Computed values

formula, system, functional, remark, reaction energy of the ligand's uptake [eV]
fluorinated rutile SnO₂ (110) facet with 9.3 × 10¹⁴ F atoms/cm², "reaction Sn* + THF(g) → Sn(THF)* at a top Sn atom (originally bonded to 5 O and 1 F), surface area of 1.29 nm² per cell", r²SCAN+rVV10, not checked against measurements; a state may be metastable; sensitive to the slab's thickness, 0.58
"fluorinated (0001)-oriented alpha-phase Al₂O₃, fluorine areal density 15.3×10¹⁴ cm⁻²", "reaction Al(CH3COO)2* + F* + CH3COOH(g) → Al(CH3COO)3* + HF(g) at a top Al atom (originally bonded to 3 O and 3 F), surface area of 1.37 nm² per cell", r²SCAN+rVV10, not checked against measurements, -0.12
bare monoclinic ZrO2(-111), "reaction Zr(CF3COO)3* + CF3COOH(g) → Zr(CF3COO)4* + H* (on O) at a top Zr atom (originally bonded to 6 O), 1.33 nm² cell", HSE06-D3(BJ)//r²SCAN+rVV10, not checked against measurements; a state may be metastable, -1.09
(001) surface of SnF₄, "reaction Sn(acnac)* + F* + Hacnac(g) → Sn(acnac)2* + HF(g) (acnac = 4-iminopent-2-en-2-olate) at a top Sn atom (originally bonded to 6 F), surface area of 1.65 nm² per cell", HSE06-D3(BJ)//r²SCAN+rVV10, not checked against measurements, -0.41
GaF3(01-12) at its fivefold site, "reaction Ga* + F* + H2(g) → GaH* + HF(g) at a top Ga atom (originally bonded to 5 F), 2.01 nm² cell", r²SCAN+rVV10, not checked against measurements; a state may be metastable, 1.38
α-AlF3(11-20), "reaction Al(C2H5)* + F* + C2H6(g) → Al(C2H5)2* + HF(g) at a top Al atom (originally bonded to 5 F), 1.39 nm² cell", RPBE//r²SCAN+rVV10, not checked against measurements; a state may be metastable, 3.49
(101̄4) surface of CoCl₂, "reaction Co(dmae)* + Cl* + Hdmae(g) → Co(dmae)2* + HCl(g) (dmae = 2-dimethylaminoethoxide) at a top Co atom (originally bonded to 5 Cl), surface area of 1.49 nm² per cell", rev-vdW-DF2//r²SCAN+rVV10, not checked against measurements, -0.24